Calculated properties

tetragonal Ca2SnO4 (calcium orthostannate) (I4/mmm), at 16 GPa | HSE06 | calculated E_g^dir: 5.977 eV | Hill shear modulus: 91.05 GPa | VRH Young's modulus: 237.6 GPa | elastic stiffness c12: 86.67 GPa | elastic stiffness c13: 130.8 GPa | elastic stiffness c33: 372.2 GPa [experiment: Ca2SnO4 (Pbam) at ambient pressure: band gap = 5.05 eV]
Pt9AuSn2 (P4/mmm), +2% biaxial strain in the (001) plane | HSEsol (remark: doubtful) | E_strain: 5.416 meV per atom